DFT results

cubic LiNiAl2 (Fm-3m, #225) by WC => density of states within about 0.2 eV of the Fermi level 0.250 states/eV per atom, mean Fermi velocity 9.327 10⁵ m/s
CsNaF2 (R-3m), +0.5% biaxial strain in the (0001) plane by HSE06@PBE => theoretical band gap 7.49 eV
triclinic SiPCl (P1, #1), uniaxial strain ε = -1.6% along [001] by r²SCAN+D3(BJ) => theoretical smallest direct gap 1.068 eV
cubic Pb2TiSnO6 (Fm-3m, #225) by DFT (PBE) => volume 13.3 Å³ per atom